Compound, System, Theory, d_min(N_ads-Cu_surf) [angstrom]
imidazole adsorbed on bare Cu(111), "non-dissociative adsorption, θ = 1.14 nm⁻²", vdW-DF2, 2.14